| Formula | Space group | Case | Method | Orientationally averaged κph at T = 300 K from the BTE with a machine-learned force field and an artificial mass for one element [W/(m·K)] | Largest eigenvalue of the κl tensor at 300 K (Peierls–Boltzmann equation, machine-learned force field, mass of one species rescaled) [W/(m·K)] | Boltzmann-transport lattice thermal conductivity κl along the poorest-conducting direction at 300 K from a machine-learned force field after mass substitution on one element [W/(m·K)] | Ratio of κph along the most conductive direction to that along the least conductive at 300 K with one element assigned a different mass (Boltzmann transport, ML force field) | Directionally averaged lattice thermal conductivity of the isotopically pure crystal at 300 K from the Boltzmann transport equation using a machine-learned interatomic potential, with a modified mass for one element [W/(m·K)] | Mean relative phonon linewidth at 300 K (BTE, machine-learning potential, one element's mass changed) [%] |
|---|---|---|---|---|---|---|---|---|---|
| ordered Cd₀.₂Zn₀.₈Te | I4̄ | temperature: 300, mass of: Cd, mass: 65.4 | Boltzmann equation in PET-MAD, on a structure that the potential relaxed and DFT didn't, with Cd's mass set to 65.4 | 15.76 | 16.21 | 14.85 | 1.09 | 16.23 | 1.05 |
| ordered In₁.₅Ga₀.₅O₃ | Ia3̄ | temperature: 300, mass of: Ga, mass: 50.9 | Boltzmann equation in PET-MAD, on a structure that the potential relaxed and DFT didn't, with Ga's mass set to 50.9 | 7.69 | 7.69 | 7.69 | 1.00 | 7.70 | 2.24 |
| GaInO₃ | P6₃/mmc | temperature: 300, mass of: Ga, mass: 27.0 | Boltzmann equation in PET-MAD, on a structure that the potential relaxed and DFT didn't, with Ga's mass set to 27 | 22.21 | 23.61 | 19.41 | 1.22 | 22.31 | 1.30 |
| WZnO₄ | P2/c | temperature: 300, mass of: W, mass: 92.9 | Boltzmann equation in PET-OMAD, on a structure that the potential relaxed and DFT didn't, with W's mass set to 92.9 | 4.42 | 6.33 | 2.85 | 2.22 | 4.45 | 2.64 |
| Mg₂GeO₄ | Fd3̄m | temperature: 300, mass of: Mg, mass: 58.7 | Boltzmann equation in PET-OMat, on a structure that the potential relaxed and DFT didn't, with Mg's mass set to 58.7 | 24.31 | 24.31 | 24.31 | 1.00 | 25.36 | 1.30 |
| LaScSe3 | Pnma | temperature: 300, grain: 10, mass of: Sc, mass: 102.9 | Boltzmann equation in PET-MAD, on a structure that the potential relaxed and DFT didn't, with Sc's mass set to 102.9 | 1.34 | 1.84 | 1.05 | 1.75 | 1.35 | 2.03 |
| Ga₂MgSiN₄ | Pmn2₁ | temperature: 300, mass of: Ga, mass: 26.2 | Boltzmann equation in PET-MAD, on a structure that the potential relaxed and DFT didn't, with Ga's mass set to 26.2 | 96.81 | 97.25 | 96.53 | 1.01 | 101.57 | 0.33 |
| Mg₃P₂O₈ | P2₁/c | temperature: 300, mass of: Mg, mass: 55.9 | Boltzmann equation in PET-MAD, on a structure that the potential relaxed and DFT didn't, with Mg's mass set to 55.9 | 6.01 | 7.14 | 4.32 | 1.65 | 6.10 | 1.60 |